## α-quartz SiO₂, defect pair of gallium at the silicon position and gallium at the silicon position, lowest-energy configuration for each charge state
hybrid DFT (HSE06) results
remark: not checked against measurements
lowest principal value of the elastic dipole (positive if it expands the crystal) (charge 0): -7.5 eV
middle principal value of the elastic dipole (positive if it expands the crystal) (charge 0): 8.9 eV
highest principal value of the elastic dipole (positive if it expands the crystal) (charge 0): 13.2 eV

## a-InGaZnO (In:Ga:Zn = 1:3:2), O atom (bonded to 1 In, 1 Ga and 2 Zn; 2.81 Å from the defect) at an O vacancy holding one H (charge +1; as H on metal; the missing O was bonded to 2 Ga and 1 Zn; nearest metals Ga at 1.8 Å, Ga at 1.9 Å, Zn at 2.2 Å, Ga at 2.9 Å and Zn at 3.4 Å)
HSE06 on r2SCAN geometries results
remark: such values missed their lab check; a learned potential made the glass
quadrupole coupling C_Q of ¹⁷O: 3.62 MHz

## amorphous Si2N2O with 1.7 NH2, 3.4 OH and 3.4 NH per nm², etch step (*NH)2(*O)Si(OH) + HF(g) + NH3(g) → (*NH)(*O)SiF(OH) + *NH2 + NH3(g) (HF breaking the Si-N back bond, with NH3 as the proton's relay), at the Si that starts bonded to O at 1.62, O at 1.66, N at 1.70 and N at 1.73 Å, whose 1.73 Å bond breaks, 1.18 nm² cell
HSE06-D3(BJ)//r2SCAN+rVV10 results
remark: not checked against measurements; its edge-sharing tetrahedra may be unusually reactive; one patch of a glass that a learned potential made; one site of one small amorphous model; the surface is metastable, as it has a lower form
reaction energy (from the separated reactants to the separated products): -1.09 eV
reaction energy (from the separated reactants to the adsorbed products, before desorption): -1.27 eV
desorption energy of the gaseous product: 0.18 eV

## zincblende SiGe in No. 216, silver at the silicon position, an ordered alloy, charge 0, spin 1/2, about Cs symmetry, nucleus: Si with 4 Ge at 2.36 to 2.40 Å, 4.78 Å from the atom with the most spin
hybrid DFT (HSE06) results
remark: not the lowest state that a search found; not HSE06's ground state; may be spin-contaminated; sensitive to the k-mesh
net spin on the atom (in its Voronoi cell): -0.016 electrons
net s spin on the atom (in its PAW sphere): -0.002 electrons
net p spin on the atom (in its PAW sphere): -0.009 electrons
net d spin on the atom (in its PAW sphere): 0.001 electrons

## adsorbate-free Ge(001)-(2×1), reaction SiH2Br2(g) → SiH2Br* + Br* (dissociative adsorption; the two halves go to facing atoms of two dimer rows) at whichever two nearby dimer atoms give the lowest path (bare Ge and bare Ge), surface supercell of 2.56 nm²
rev-vdW-DF2//r2SCAN+rVV10 results
remark: not checked against measurements
adsorption energy before reaction (negative if bound): -0.49 eV
reaction energy (from the separated reactants to the product): -1.30 eV
reaction energy (from the separated reactants to the product, at the best site found): -1.40 eV

## c-In₂O₃, yttrium at the indium position, In site in a shell of 6 O, mean radius 2.19 Å, charge states +1 and 0 with net moments of 1 μB and 0 μB respectively
HISS results
remark: the host also self-traps holes; from an extrapolated curve; such barriers missed their lab check, and real ones can be far lower
classical capture barrier from the configuration-coordinate curves (hole capture at charge 0): 0.08 eV
Marcus capture barrier (hole capture at charge 0): 0.10 eV

## monoclinic ZrO2 in P21/c, Sc on Zr's site next to Ti on Zr's site, charge -1, atom: O with 1 Ti at 1.83 Å, 1 Sc at 2.16 Å and 1 Zr at 2.19 Å, 1.8 Å from the defect
r2SCAN ΔSCF results
remark: such values missed their lab check
core-level O 1s binding-energy shift (relative to the same site in the perfect crystal): -0.15 eV
core-level O 1s binding-energy shift (relative to the mean over O's sites in the perfect crystal): -0.38 eV
initial-state part of the O 1s shift (relative to the same site in the perfect crystal): 0.10 eV
final-state (screening) part of the O 1s shift (relative to the same site in the perfect crystal): -0.25 eV

## cubic Al₈SbAs₇ in No. 216, indium at the aluminum position, site 16e of an ordered alloy, 4 As neighbours, ⟨d⟩ = 2.48 Å, most favourable growth regime, elemental-referenced chemical potentials of 0 eV (In) and -0.04 eV (Al)
r2SCAN with HSE06 band edges results
remark: not checked against measurements
formation energy with Fermi level at valence band top (charge 0): 0.39 eV
formation energy with Fermi level in mid gap: 0.39 eV